First-principles data

Compound & System & Theory & Remark & Result \\
\hline
freestanding (010)-oriented Hf$_{0.5}$Zr$_{0.5}$O$_{2}$ thin film 6 cation layers thick, cut from the ferroelectric orthorhombic Pca2_1 phase & polar axis c, Hf and Zr in alternate planes, with 1 × (O added as a peroxide) on each face per 27 Å² cell & one-shot HSE06 on r²SCAN+rVV10 orbitals and geometries & not checked against measurements; the k-mesh can miss a band edge & electron affinity E$_{ea}$ of the termination with the higher vacuum energy, using the bulk conduction band edge 2.73 eV; bulk-referenced electron affinity (lower-vacuum-level side) 2.62 eV \\
freestanding (111)-oriented ZrO$_{2}$ thin film 8 cation layers thick, cut from the ferroelectric orthorhombic Pca2_1 phase & polar axis c, in-plane lattice relaxed, with areas as cut, bare & r²SCAN+rVV10 & not checked against measurements; the k-mesh can miss a band edge & E$_{ea}$ relative to the bulk conduction-band edge (positively polarised face) 1.68 eV; electron affinity χ of the negatively poled surface, referenced to the bulk conduction band minimum 4.39 eV \\
isolated HfO$_{2}$(101) slab of 6 cation layers cleaved from the bulk polar orthorhombic Pmn21 phase & indexed on a 3.4 × 5.1 × 3.8 Å cell, 1×2 cell, with 1 × (O²⁻ added on the positive face and O²⁻ taken off on the negative face) per 52 Å² cell & HSE06 on r²SCAN+rVV10 geometries & not checked against measurements; it may have no barrier to the lower form; only metastable; the k-mesh can miss a band edge & E$_{ea}$ relative to the bulk conduction-band edge (positively polarised face) 3.94 eV; electron affinity χ of the negatively poled surface, referenced to the bulk conduction band minimum 3.30 eV \\